DFT results

When intermetallic Ca4In (I4/m) is calculated with DFT (PBEsol), the bulk modulus B_0 is 23 GPa.
When intermetallic Ba2Y2Li3Ag (I4mm) is calculated with HSE06 hybrid DFT, the bulk modulus B_0 is 20 GPa.
We ran DFT (PBEsol) on intermetallic ZrNi4Au (F-43m) and found that its bulk modulus B_0 is 210 GPa.
When intermetallic TaFe2In (Fm-3m) is calculated with MACE-MPA-0 (machine-learned potential), the bulk modulus B_0 is 177 GPa.
When Ga2AlN2As (P3m1) is calculated with DFT (PBEsol), the bulk modulus B_0 is 119 GPa.
We ran AM05 on RbCsHgTe (F-43m) and found that its bulk modulus B_0 is 15 GPa.
We ran PET-OMat-S (machine-learned potential) on ScIr2CuB2 (Cmmm) and found that its bulk modulus B_0 is 208 GPa.
We ran DFT-LDA on PbSi5C6 (Pmm2) and found that its bulk modulus B_0 is 206 GPa.
We ran PET-OMat-S (machine-learned potential) on ordered Rb0.5Na0.5GeH3 (Pm) (remark: doubtful: it relaxed to a cell whose proportions differ from the given one's by over 8%) and found that its bulk modulus B_0 is 9 GPa.
We ran DFT (PBEsol) on ordered CdS0.25Se0.5Te0.25 (Pmm2) and found that its bulk modulus B_0 is 51 GPa.
When RbCd4P2As (R-3m) is calculated with MACE-MPA-0 (machine-learned potential), the bulk modulus B_0 is 37 GPa.
We ran r2SCAN meta-GGA on intermetallic MgHfIr2 (Fm-3m) and found that its bulk modulus B_0 is 206 GPa.
We ran r2SCAN meta-GGA on ordered Ba0.25Ca0.75PAs (Cm) and found that its bulk modulus B_0 is 50 GPa.
We ran PET-OMAD-S (machine-learned potential) on Be4CdTe5 (I-4m2) and found that its bulk modulus B_0 is 55 GPa.
When the indium copper antimonide InCuSb2 (Cmmm) is calculated with DFT (PBEsol), the bulk modulus B_0 is 54 GPa.
When ZrTeHI (R3m) is calculated with DFT-LDA, the bulk modulus B_0 is 40 GPa.
We ran HSE06+D3(BJ) on the zirconium rhenium sulfide ZrReS4 (Cm) and found that its bulk modulus B_0 is 62 GPa.
We ran PET-OMAD-S (machine-learned potential) on the titanium magnesium carbide Ti3MgC (Pm-3m) and found that its bulk modulus B_0 is 138 GPa.
We ran DFT (PBEsol) on intermetallic CaMg6Sc (P-6m2) and found that its bulk modulus B_0 is 38 GPa.
When ordered YCo2Al0.5Ga1.5 (Amm2) is calculated with MACE-MPA-0 (machine-learned potential), the bulk modulus B_0 is 99 GPa.
When the strontium cadmium copper oxide SrCdCu4O6 (Pmm2) is calculated with r2SCAN meta-GGA, the bulk modulus B_0 is 87 GPa.
We ran MACE-MPA-0+D3(BJ) (machine-learned potential) on CsPdO6Cl (P312) and found that its bulk modulus B_0 is 49 GPa.
We ran PET-OMAD-S (machine-learned potential) on K4NaLi3S2Se2 (Fmm2) and found that its bulk modulus B_0 is 25 GPa.
We ran DFT (PBEsol) on Cs2SrZnBi2 (P-4m2) and found that its bulk modulus B_0 is 17 GPa.
When the iron cobalt nickel boride Fe4CoNiB4 (C2/m) is calculated with DFT (PBEsol), the bulk modulus B_0 is 263 GPa.
When the magnesium hafnium arsenide MgHf3As4 (Pm-3m) is calculated with HISS, the bulk modulus B_0 is 123 GPa.
We ran PET-OMAD-S (machine-learned potential) on Mo2Ru2CN (Imm2) and found that its bulk modulus B_0 is 290 GPa.
We ran DFT (PBEsol) on the lithium gallium rhodium oxide Li2GaRhO4 (P2/m) and found that its bulk modulus B_0 is 131 GPa.
We ran HSE06 hybrid DFT on CdGa2S3Se (P1) and found that its bulk modulus B_0 is 40 GPa.
When the silver aluminum silicide AgAl4Si (I41/amd) is calculated with DFT (PBEsol), the bulk modulus B_0 is 84 GPa.
When the hafnium zirconium indium nitride HfZr5In3N3 (Cm) is calculated with PET-OMat-S (machine-learned potential), the bulk modulus B_0 is 128 GPa.
We ran r2SCAN+rVV10 on Ni3Se5O (R3) and found that its bulk modulus B_0 is 56 GPa.